the gas-phase protolysis W(OH)Br4 + H2O → W(OH)2Br3 + HBr was studied in ωB97X-D3(BJ), where its distance between the newly bonded W and O atoms in the first product equals 1.85 Å, its Mayer bond index for the W-O bond formed in the first product equals 1.27, its Hirshfeld charge of W in the first product equals 0.59 e, its length of the new hydrogen–bromine bond in the second reaction product equals 1.42 Å and its Mayer bond order of the new H-Br bond in the second product equals 0.99.
the gas-phase protolysis WH2Cp2 + H2O2 → WH(OOH)Cp2 + H2 was studied in ωB97X-D3(BJ), where its distance between the newly bonded W and O atoms in the first product equals 2.02 Å, its Mayer bond index for the W-O bond formed in the first product equals 0.89, its Hirshfeld charge of W in the first product equals 0.31 e, its new H-H bond length (product 2) equals 0.76 Å and its Mayer bond order between the two newly bonded H atoms of the second product equals 1.00.